| compound | symmetry | case | theory | remark | result |
|---|---|---|---|---|---|
| trigonal Hf₂ZrS₃Se₃ | P31m, No. 157 | ultrathin sheet, 1 layer thick | rVV10 | - | IP 5.96 eV |
| tetragonal In₄GaAsSb₄ | I4̄m2, No. 119 | (100) face, 6.7 Å thin film | r²SCAN | - | EA 4.43 eV |
| tetragonal Cs₂NiCl₅ | I4mm, No. 107 | - | GGA-PBEsol | - | lowest ω_opt(Γ) (< 0 if imaginary) 40.25 cm-1 |
| tetragonal TlInF₃ | I4/mmm, No. 139 | (100) face, 8.6 Å thin film | HSEsol | - | EA 2.66 eV |
| monoclinic ScGe₂ | C2/c, No. 15 | neutral Ge vacancy defect (Vac_{Ge}) (site 2 of 3), supercell of 48 atoms, under germanium-rich conditions | MACE-MPA-0 (machine-learned potential) | - | defect formation enthalpy ΔH_f 1.14 eV |
| tetragonal AlTiTaO₆ | P4₂nm, No. 102 | (100) face, 4.6 Å thin film | HSE | - | average nearest-neighbor distance ⟨d_NN⟩ 1.810 angstrom; height difference between the highest and lowest nuclei in the film 4.327 angstrom; smallest interatomic separation 1.745 angstrom |
| TiTa4NbC6 | Pmm2 | Sc substituting for Ti, 1 in 4 | GGA-PBEsol | - | mean density of states in a window of roughly ±0.4 eV centred on E_F 0.312 states/eV per atom |
| orthorhombic PtGe₂ | Pnnm, No. 58 | (110) face, 12.7 Å thin film | HSE | - | mean density of states in a window of roughly ±0.4 eV centred on E_F 0.263 states/eV per atom |
| Ti3Bi | Pm-3n | Mg substituting for Bi, 1 in 8 | SCAN | doubtful: it includes the strain energy of another functional's geometry | substitution energy 1.74 eV |
| Ba3Ti2MnO9 | P-3m1 | neutral Mn-on-Ti antisite, 45-atom cell, from the pure elements | GGA-PBEsol | doubtful: the cells may differ in a second way, such as a distortion that only some of them made, so their differences needn't come from the stated change | defect formation enthalpy ΔH_f 4.86 eV |
| Ca2Ir3PdGe4 | P-4m2 | neutral O interstitial, 30-atom cell | GGA-PBEsol | - | mean density of states in a window of roughly ±0.4 eV centred on E_F 0.452 states/eV per atom |
| cubic KTaO₃ | - | substitutional Cs impurity at the K site (Cs_{K}), on 1 of 8 sublattice sites | r²SCAN | - | lattice parameter along the a axis 4.011 angstrom; avg. dopant–NN distance (12 neighbors) 2.891 angstrom; relative change in mean atomic volume 1.129 % |
| β-MgMoO4 | C2/m | Hf substituting for Mo (site 1 of 2), 1 in 4 | sX-LDA | - | calculated HOMO-LUMO gap 1.817 eV; total spin magnetic moment of the cell 2 μ_B; max. atomic spin moment m_s 0.789 μ_B |
| orthorhombic K₂PdTe₂ | Cmc2₁, No. 36 | - | WC | - | conduction-band effective mass 0.47 m₀ |
| kullerudite (NiSe₂) | - | (100) face, 12.1 Å thin film | DFT-LDA | - | mean density of states in a window of roughly ±0.2 eV centred on E_F 0.718 states/eV per atom |
| trigonal CaIrSn | P31m, No. 157 | substitutional Ga impurity at the Sn site (Ga_{Sn}), on 1 of 9 sublattice sites | r²SCAN | - | lattice parameter along the a axis 7.142 angstrom; lattice parameter c 4.301 angstrom; avg. dopant–NN distance (12 neighbors) 3.055 angstrom; relative change in mean atomic volume -1.221 % |
| cubic Pd₃In | Pm3̄m, No. 221 | substitutional Ru impurity at the In site (Ru_{In}), on 1 of 8 sublattice sites | MS1 | doubtful: the run may have ended in a false, metastable or unconverged electronic or spin state | mean density of states in a window of roughly ±0.4 eV centred on E_F 0.777 states/eV per atom; total spin magnetic moment of the cell 0.002 μ_B; max. atomic spin moment m_s 0.001 μ_B |
| rhombohedral Pt₄Ag | R3̄m, No. 166 | (101̄1) face, 4.8 Å thin film | r²SCAN+D3(BJ)-ATM | - | work function 5.59 eV |
| orthorhombic MgPdGa | Pnma, No. 62 | (100) face, 11.6 Å thin film | HSEsol | - | work function 3.79 eV |
| tetragonal B₂AsP | P4̄m2, No. 115 | neutral B vacancy defect (Vac_{B}), 32 atoms per supercell, pure elements as reference | r²SCAN | - | defect formation enthalpy ΔH_f 3.41 eV |
| rhombohedral InGaSTe | R3m, No. 160 | - | PET-MAD-S 1.6+D3(BJ) (machine-learned potential) | - | formation enthalpy -0.58 eV atom⁻¹ |
| monoclinic ScIn₂Al₂N₅ | Cm, No. 8 | - | r²SCAN | - | cell volume per atom 13.1 A^3/atom |
| Cr₄Ru | - | (100) thin film, t_film ≈ 10 Å, surface ∥ parent {210}_cubic | GGA-PBEsol | - | calculated E_gap 0.00 eV |
| rhombohedral In₄PSb₃ | R3m, No. 160 | (112̄0) face, 9.0 Å thin film | r²SCAN+D3(BJ) | doubtful: it includes the strain energy of another functional's geometry | surface energy 0.53 J m-2 |
| cubic RhAsTe | P2₁3, No. 198 | (001) face, 15.4 Å thin film | GGA-PBEsol | - | average nearest-neighbor distance ⟨d_NN⟩ 2.488 angstrom; height difference between the highest and lowest nuclei in the film 13.87 angstrom; smallest interatomic separation 2.379 angstrom |
| trigonal NbWS₃Se | P3m1, No. 156 | - | r²SCAN+rVV10 | - | mean density of states in a window of roughly ±0.4 eV centred on E_F 0.371 states/eV per atom |
| orthorhombic IrNiGe₂ | Pmc2₁, No. 26 | neutral Ge vacancy defect (Vac_{Ge}) (next to 2 Ge, 4 Ir and 2 Ni), supercell of 32 atoms | r²SCAN | - | average outward relaxation of the first-neighbor shell around the defect -0.036 angstrom; largest displacement magnitude among host-lattice atoms 0.132 angstrom |
| cubic IrPtSi | F4̄3m, No. 216 | substitutional As impurity at the Si site (As_{Si}), on 1 of 8 sublattice sites | r²SCAN+SOC | - | mean density of states in a window of roughly ±0.4 eV centred on E_F 0.295 states/eV per atom |
| tetragonal ZrCuGeAs | P4/nmm, No. 129 | (100) face, 7.4 Å thin film | r²SCAN | - | mean density of states in a window of roughly ±0.2 eV centred on E_F 0.492 states/eV per atom |
| Sn2Ge3 | C2/m | In substituting for Ge (site 2 of 3), 1 in 18 | r²SCAN | - | substitution energy 0.00 eV |
| trigonal TiSn₂PtSe₈ | P3m1, No. 156 | neutral Se vacancy defect (Vac_{Se}) (site 7 of 8), 36 atoms per supercell, pure elements as reference | BEEF-vdW | doubtful: it includes the strain energy of another functional's geometry | defect formation enthalpy ΔH_f 0.85 eV |
| orthorhombic MgZnGeO₄ | Imma, No. 74 | - | GAM | doubtful: it includes the strain energy of another functional's geometry | Mg₂GeO₄–Zn₂GeO₄ mixing energy (Fd3̄m endmembers as reference) -2.297 meV/atom |